The band of the bend of OH bonded to Si (the 2nd highest in wavenumber of 6 such; one mode per cell) at the reacting site before the step Si-O-H* + HfCl4 → Si-O-HfCl3* + HCl (earlier: SiCl4 binds at O-H and loses Cl as HCl, then H2O replaces the grafted group's Cl with OH, releasing HCl (three times)) on alpha-cristobalite SiO2 (101) surface carrying 4.9 × 10¹⁴ single silanols/cm² (slab model with a cell area of 1.6 nm²) was studied in GGA-PBEsol (remark: not checked against measurements), where its out-of-plane IR intensity per cell equals 5.7 km/mol. Within GGA-PBEsol, the band of the Si-O stretch of O bonded to Mo and Si (mixed with the symmetric Mo-O stretch of O bonded to Mo and Si; the higher in wavenumber of 2 such; one mode per cell) at the reacting site after the step O-H* + O-MoO2Cl* → (O)2MoO2* + HCl (earlier: MoO2Cl2 binds at O-H and loses Cl as HCl) on silicon (100)-(2×1) surface with one OH group and one hydrogen atom per dimer and the groups lined up on one side of the row (slab model with a cell area of 1.2 nm²) (remark: not checked against measurements; the product may have lower forms; rough, from few k-points) is found to have an infrared intensity per cell, sum of the two in-plane polarizations of 730 km/mol. Within rev-vdW-DF2, the band of the antisymmetric N-H stretch of weakly hydrogen-bonded NH2 bonded to Hf and Si (one mode per cell) at the reacting site before the step N-H* + N-HfCl3* → (N)2HfCl2* + HCl (earlier: HfCl4 binds at N-H and loses Cl as HCl) on (0001) surface of β-Si3N4 bearing 6.0 NH2 and 6.0 NH per square nanometer (slab model with a cell area of 1.5 nm²) (remark: not checked against measurements) is found to have an out-of-plane IR intensity per cell of 11 km/mol.